First-principles data

Ag3Ni2O4 (P63/mmc) was studied in r2SCAN+U, where its formation energy from the elements equals -0.66 eV per atom.
Within r2SCAN meta-GGA, C₂Ga₂TiV₃ (P3m1) is found to have an electrical resistivity along the a axis at 300 K of 27 μΩ·cm and a resistivity parallel to c at 300 K of 53 μΩ·cm.
Ca₄Sb₂Te (I4̄2d) was studied in r2SCAN and r2SCAN+rVV10, where its highest infrared-active longitudinal optical mode frequency equals 216 cm⁻¹.
Electrons in Sr3Si2As4 (C2/c) was studied in HSE06+SOC, where its peak relaxation-time-normalized power factor at 300 K with S at least 100 μV K⁻¹ in absolute value equals 6.4 ×10¹⁰ W/(m K² s).
CsMnO₁₂P₄ (P2₁) was studied in r2SCAN+U and HSE06, where its highest transverse thin-film piezoelectric coefficient e_31,f equals 0.22 C m⁻² and its largest piezoelectric energy harvesting (PEH) figure of merit equals 0.87 GPa.
Hole carriers in Ba₂S₃Sr (P3̄m1) was studied in HSE06+SOC, where its peak τ-scaled power factor σS²/τ at 300 K equals 17 ×10¹⁰ W/(m K² s), its peak τ-scaled power factor σS²/τ at 600 K equals 49 ×10¹⁰ W/(m K² s) and its peak τ-scaled power factor σS²/τ at 900 K equals 69 ×10¹⁰ W/(m K² s).
Within r2SCAN meta-GGA, BiCa₂O₆Sb (R3) (remark: signs depend on the cell's orientation) is found to have a r33 of 6.53 pm/V, a r51 of 2.66 pm/V, a r13 of 2.45 pm/V, a r11 of -0.80 pm/V, a r22 of 0.64 pm/V and a r41 of 0.26 pm/V.
Conduction electrons in CaP₂Sr (P6̄2m) was studied in HSE06+SOC, where its Seebeck coefficient at 900 K and a carrier concentration of 1e+18 cm⁻³ equals -701 μV K⁻¹, its Seebeck coefficient at 900 K and a carrier concentration of 1e+19 cm⁻³ equals -518 μV K⁻¹, its Seebeck coefficient at 900 K and a carrier concentration of 1e+20 cm⁻³ equals -328 μV K⁻¹ and its Seebeck coefficient at 900 K and a carrier concentration of 1e+21 cm⁻³ equals -157 μV K⁻¹.
Within r2SCAN+SOC, conduction electrons in Hf₂La₂O₇ (Cmc2₁) is found to have a peak τ-scaled power factor σS²/τ at 300 K of 7.2 ×10¹⁰ W/(m K² s), a peak τ-scaled power factor σS²/τ at 600 K of 11 ×10¹⁰ W/(m K² s) and a peak τ-scaled power factor σS²/τ at 900 K of 14 ×10¹⁰ W/(m K² s).
GaNa₃S₃ (P2₁/c) was studied in r2SCAN meta-GGA, where its root-mean-square displacement of sulfur atoms along a at 298 K equals 0.155 Å, its RMS atomic displacement (S, b axis, 298 K) equals 0.135 Å and its rms displacement of S along c at 298 K equals 0.158 Å.
Within r2SCAN+SOC, hole carriers in Ba₂O₇Ta₂ (Cmcm) is found to have a Seebeck coefficient at 300 K and a carrier concentration of 1e+18 cm⁻³ of 656 μV K⁻¹, a Seebeck coefficient at 300 K and a carrier concentration of 1e+19 cm⁻³ of 459 μV K⁻¹, a Seebeck coefficient at 300 K and a carrier concentration of 1e+20 cm⁻³ of 271 μV K⁻¹ and a Seebeck coefficient at 300 K and a carrier concentration of 1e+21 cm⁻³ of 123 μV K⁻¹.
Within r2SCAN meta-GGA, B₆BrK₃O₁₀ (R3m) is found to have a relative change in cell parameter a (%) for a relative volume change of 1% of 0.18 and a relative change in cell parameter c (%) for a relative volume change of 1% of 0.64.
AgBa₂O₈P₂ (C2/m) (600 K) was studied in r2SCAN meta-GGA, where its single-grain lattice thermal conductivity κ_l (a axis, 100 nm grain) equals 1.3 W/(m K), its κ_L ∥ b (within one 100 nm grain) equals 1.5 W/(m K) and its κ_L ∥ c (within one 100 nm grain) equals 1.1 W/(m K).
Within HSE06+SOC, holes in Li4As2O7 (P-1) (remark: The holes are so heavy that they may hop rather than move in bands, which the calculation assumes) is found to have a peak τ-scaled power factor σS²/τ at 300 K of 6.9 ×10¹⁰ W/(m K² s), a peak τ-scaled power factor σS²/τ at 600 K of 7.7 ×10¹⁰ W/(m K² s) and a peak τ-scaled power factor σS²/τ at 900 K of 7.3 ×10¹⁰ W/(m K² s).
CaNbF6 (P-1) was studied in r2SCAN and HSE06, where its ε_∞ equals 1.92, its ε_ionic equals 3.43, its RI equals 1.39, its birefringence equals 0.008, its reflectance in the transparent region below the gap equals 0.026 and its electronic polarisability equals 8.45 Å³ per formula unit.
Ag₂CdS₃SeSn (Cm) was studied in r2SCAN+SOC (remark: The undoped crystal's own electrons and holes change the coefficient by 10 μV/K or more up to 10¹⁸ per cm³ at 600 K and up to 10¹⁹ at 900 K, and the second set's often at heavier doping and lower temperature too. Those values, of which some even have their sign reversed, hang on the gap, and on giving electrons and holes the same relaxation time. r2SCAN usually makes a gap too narrow. HSE06 gives these bands a gap of 1.14 eV), where its Seebeck coefficient S of the undoped material at 300 K along the principal axis of lowest conductivity equals -655 μV K⁻¹, its Seebeck coefficient S of the undoped material at 600 K along the principal axis of lowest conductivity equals -341 μV K⁻¹ and its Seebeck coefficient S of the undoped material at 900 K along the principal axis of lowest conductivity equals -237 μV K⁻¹.
Within r2SCAN+rVV10, Al₂AsSb (I4̄2d) is found to have a specific heat c_v at 298 K of 0.356 J g⁻¹ K⁻¹.
B₂Ba₂O₅ (P1̄) was studied in r2SCAN meta-GGA, where its centroid of the Ba-projected phonon DOS equals 99 cm⁻¹, its centroid of the B-projected phonon DOS equals 886 cm⁻¹ and its centroid of the O-projected phonon DOS equals 453 cm⁻¹.
Within r2SCAN+rVV10 and r2SCAN, CaLaPTe (R3m) is found to have a conduction-band Fröhlich electron–phonon coupling constant of 0.901, an electron polaron binding energy E_p of 28 meV, an electron polaron effective mass of 0.47 mₑ, a dimensionless Fröhlich hole–phonon coupling constant of 0.926, a hole polaron binding energy of 28 meV and a hole polaron effective mass of 0.59 mₑ.
Within r2SCAN meta-GGA, Ba5B4O10F2 (C2/c) is found to have a hull distance of 0.0 meV/atom, a cohesive energy of the solid of 6.26 eV per atom and a density of 4.87 g/cm^3.
Within r2SCAN+SOC, conduction electrons in Al₂SiTe (I4̄2d) is found to have a Seebeck coefficient at 600 K and a carrier concentration of 1e+18 cm⁻³ of -583 μV K⁻¹, a Seebeck coefficient at 600 K and a carrier concentration of 1e+19 cm⁻³ of -386 μV K⁻¹, a Seebeck coefficient at 600 K and a carrier concentration of 1e+20 cm⁻³ of -199 μV K⁻¹ and a Seebeck coefficient at 600 K and a carrier concentration of 1e+21 cm⁻³ of -68 μV K⁻¹.
Ag2BeGeSe4 (I-4) was studied in r2SCAN meta-GGA (remark: signs depend on the cell's orientation), where its electronic contribution to the electro-optic coefficient r41 equals -4.13 pm/V, its electronic contribution to the electro-optic coefficient r63 equals -4.03 pm/V, its electronic contribution to the electro-optic coefficient r13 equals -2.89 pm/V and its electronic contribution to the electro-optic coefficient r51 equals -2.96 pm/V.
CuAu-ordered AsGa₂Sb was studied in r2SCAN+rVV10, where its 1D u_rms(Ga) at 298 K equals 0.100 Å, its 1D u_rms(Sb) at 298 K equals 0.092 Å and its 1D u_rms(As) at 298 K equals 0.091 Å.
Within HSE06+SOC, Ba₄O₈RhSb (Cmmm) is found to have a conductivity-to-relaxation-time ratio (undoped, a direction, 900 K) of 0.00021 ×10¹⁸ per Ω m s, a σ_b/τ (undoped, 900 K) of 9.6e-06 ×10¹⁸ per Ω m s and a σ_cc/τ at zero doping and T = 900 K of 0.00022 ×10¹⁸ per Ω m s.